First-principles data

The (111) face of cubic LaB₆ (lanthanum hexaboride) [Pm3̄m, #221] (7.2 Å thick film) was studied in r2SCAN+rVV10 (remark: doubtful: it includes the strain energy of another functional's geometry), where its γ_surf equals 1.88 J/m².
Within WC, the trigonal Pb₂SnS₂Se (112̄0) surface [P3m1, #156] (8.5 Å thick film) (remark: doubtful: it includes the strain energy of another functional's geometry) is found to have a γ_surf of 0.43 J/m².
Experiment gives Cu (Fm-3m) a mean surface energy of 1.78 J/m². Within MS2, the (0001) surface of hcp Cu [P63/mmc] (4.1 Å film) (remark: doubtful: it includes the strain energy of another functional's geometry) is found to have a γ_surf of 1.65 J/m².
Within PBEsol, the (11-20) surface of Pb2SSe [P3m1] (5.0 Å film) is found to have a γ_surf of 0.19 J/m².
The (010) surface of In3Ga3Sb2As4 [Cm] (6.4 Å film) was studied in PET-OMat-S (machine-learned potential), where its γ_surf equals 0.48 J/m².
Within PBEsol, the (10-10) surface of InGa5As6 [P31m] (12.1 Å film) is found to have a γ_surf of 0.57 J/m².
Within LDA, the (111) face of cubic NiAs₂ (nickel diarsenide) [Fm3̄m, #225] (10.2 Å thick film) is found to have a γ_surf of 0.89 J/m².
In experiments on Si3N4 (phase not stated), the mean surface energy is 1.8 J/m² (powder, clean, not oxidised). the beta-silicon nitride (0001) surface (7.2 Å thick film) was studied in RPBE+D3 (remark: doubtful: it includes the strain energy of another functional's geometry), where its γ_surf equals 2.93 J/m².